| Crystal | Case | Functional | Remark | Surface stress along the cell's 3.19 Å edge (positive if tensile) [N/m] | Surface stress perpendicular to the cell's 3.19 Å edge (positive if tensile) [N/m] | Magnitude of the shear surface stress along the cell's 3.19 Å edge [N/m] |
|---|---|---|---|---|---|---|
| a free-standing (10-10) film of 5 cation layers cut from wurtzite (P63mc) GaN | bare | r2SCAN+rVV10 | not checked against measurements | -1.95 | -1.16 | 0.00 |